Calculated properties

Crystal & Space group & Case & Method & Result \\
\hline
tetragonal GeS2 & I-4 & (1 0 0) slab & r2SCAN+rVV10 & surface energy per unit area 0.4 J/m^2 \\
monoclinic AuMoTa & C2/m & - & r2SCAN & compression modulus 201 GPa \\
ZrCo2Al5 & I4/mmm & (101) surface & r2SCAN & electron work function 4.5 eV \\
chalcopyrite CuGaTe2 & - & - & an optimally tuned hybrid (PBE-based) & tuned short-range Hartree–Fock exchange fraction 28.0 %; WF spread Ω for the orbital used to tune the hybrid 7.09 Å² \\